Calculated properties

Crystal, Symmetry, System, Method, Calculated E_gap [eV], lab value
Ta2WNbC4, Cmmm, -, HSE06, 0.0, -
RhScBr6, C2, -, LC-ωPBE, 8.2, -
MgPO3, R-3, -, r2SCAN, 3.0, -
BaHfAs2O8, C2/m, -, QSGW, 8.0, -
Ba2Zn, I4/mmm, -, r2SCAN, 0.0, -
Hf2SiGeO8, C222, -, PBEsol+U, 3.4, -
Ga4AsPSb2, I-4, -, HSE06, 1.2, -
V2MoTe6, C2/m, "-2.25% uniaxial strain along [010], other dimensions held", HISS, 0.0, -
GaAl4As3Bi2, R3m, -, PBEsol+D3(BJ), 0.0, -
tetradymite-type Bi2Te2Se, R-3m, +1.8% shear strain between [11-20] and [1-100], rev-vdW-DF2, 0.2, "unstrained Bi2Te2Se (R-3m): band gap 0.29 eV (maximum of Bi2Te3-Bi2Se3 alloy series, near this composition)"
Pt2SiGe2, Cm, -, HSE06, 0.0, -
Cd3Te2Se, Cmc2_1, -, B1WC, 1.5, -